First-principles data

crystal & symmetry & theory & result \\
\hline
AgH3F6 & P-1 & r²SCAN+rVV10 shifted to the HSE06 gap & refractive index at long wavelengths 1.78; electronic permittivity 3.16; refractive index at 589 nm 1.97; birefringence at long wavelengths 0.398; birefringence at 589 nm 0.646; onset of direct absorption at 1 per μm 2.32 eV \\
CuSbOSe & Pmc2₁ & r²SCAN shifted to the HSE06 gap & calculated onset above band gap 0.30 eV; onset of direct absorption at 10 per μm 2.06 eV; direct absorption at 589 nm 11 per μm; efficiency of an ideal solar cell 0.5 μm thick by direct absorption 24.4 % \\